First-principles data

formula, symmetry, case, method, remark, highest phonon wavenumber at q = 0 (without LO–TO splitting) [cm^-1]
hexagonal Ag2GeNa2Sn, P-6m2, -, PBEsol+SOC, without LO-TO splitting, 225
monoclinic C10H4Cl4N2O2, C2/c, pressure: 4.5 GPa, r²SCAN+D3(BJ), without LO-TO splitting, 3232
trigonal Al2B2CrNb3, P3m1, -, PBEsol, without LO-TO splitting, 675
Au2WS4, I-42m, -, r²SCAN+rVV10, without LO-TO splitting, 438